Compound & System & Method & Remark & Vibrational frequency in the harmonic approximation [1/cm] \\
\hline
α-cristobalite SiO$_{2}$(101) surface with 4.9 single silanol groups per nm² & band of the Si-O stretch of OH bonded to Si (mixed with the motion of the slab's own bonds; the lower in wavenumber of 2 such; one mode per cell) at the reacting site after the step O-Ru(C5H5)* + H2O → O-Ru(OH)* + CpH (earlier: RuCp2 binds at O-H and loses Cp as CpH), cell area 1.6 nm² & DFT-PBEsol & such values missed their lab check in r2SCAN+rVV10; the product may have lower forms & 919 \\